Simulation summary

- rhombohedral LiTaTeO₆ (R3, rhombohedral): r2SCAN mean Bader basin volume (Li) 3.0 Å³, mean Bader basin volume (Ta) 9.0 Å³, mean Bader basin volume (Te) 8.2 Å³, mean Bader basin volume (O) 13.6 Å³
- monoclinic RhGeSe (P2₁, monoclinic): r2SCAN energy of formation -0.52 eV/atom
- monoclinic C₁₀H₂₂Cl₄Cu₂N₂ (P2₁/c, monoclinic): r2SCAN+rVV10 nearest neighbours (N–H) 1.03 Å, nearest neighbours (H–C) 1.09 Å, nearest neighbours (H–Cl) 2.12 Å, nearest neighbours (Cu–Cl) 2.20 Å
- Cu3Ni4NbO12 (Cm): r2SCAN+U energy of formation -1.14 eV/atom
- orthorhombic intermetallic Y₆Ni₂In (Immm, orthorhombic): r2SCAN elastic constant (C44) 25.5 GPa, elastic constant (C55) 23.5 GPa, elastic constant (C66) 27.4 GPa
- In2SiF8 (C2/m): r2SCAN+rVV10 electron density of states mass 1.8 m_e, effective density of conduction states at 300 K 6.3e+19 per cm³, distance to the next conduction band 4.11 eV, hole mass 1.9 m_e, hole density of states mass 4.9 m_e, effective density of valence states at 300 K 2.7e+20 per cm³
- orthorhombic Ru₂Si₃: r2SCAN hole mass (along b) 0.17 m_e, hole mass (along c) 0.51 m_e, hole mass (along a) 0.51 m_e; vs lab value: hole mass = 7.5 m_e (orthorhombic, Hall mobility and Seebeck)
- tetragonal yttrium palladium gallium silicide (Y₂Pd₃GaSi₄) (P4̄m2, tetragonal): r2SCAN energy of formation -0.82 eV/atom
- tetragonal Ag₂CuSbS₄ (I4̄2m, tetragonal): HSE06 theoretical least direct gap 0.69 eV, theoretical band gap with spin-orbit coupling 0.68 eV, theoretical least direct gap with spin-orbit coupling 0.68 eV
- clinohedrite (CaZnSiO₄·H₂O): r2SCAN quadrupole coupling size (Zn) 10.6 MHz, highest NQR line (Zn) 3.07 MHz, field gradient Vzz (Si) 1.44 ×10²¹ V/m², field gradient's asymmetry (Si) 0.95
- rhombohedral rubidium lutetium sulfide (RbLuS₂) (R3̄m, rhombohedral): r2SCAN+SOC valence spin splitting 0.00 meV, valence spin splitting coefficient α 0.00 eV Å, conduction spin splitting 0.00 meV, conduction spin splitting coefficient α 0.00 eV Å
- orthorhombic GdCdTiSbO₇ (Imma, orthorhombic): r2SCAN nearest neighbours (Ti–O) 1.94 Å, nearest neighbours (Sb–O) 1.96 Å, nearest neighbours (Cd–O) 2.19 Å, nearest neighbours (Gd–O) 2.25 Å
- quadruple perovskite SmCu₃Mn₄O₁₂ (Im3̄, cubic): r2SCAN+U bulk modulus 218 GPa
- trigonal intermetallic ScZrZn₂Ga₂ (P3̄m1, trigonal): r2SCAN shear modulus 80.0 GPa, Young's modulus 191 GPa, Poisson ratio 0.20, density 6.57 g/cm³, hydrostatic bulk modulus 104 GPa, universal anisotropy index 0.21
- triclinic C₁₉H₁₅NO₂S (P1̄, triclinic): r2SCAN+rVV10 electrons per atom (filled shells, N 2p) 3.0, band centre from the valence band top (filled shells, N 2p) -5.96 eV, electrons per atom (filled shells, S 3p) 1.3, band centre from the valence band top (filled shells, S 3p) -8.29 eV
- Tl2CuRhBr6 (Fm-3m): r2SCAN+SOC r2SCAN gap with the coupling 0.27 eV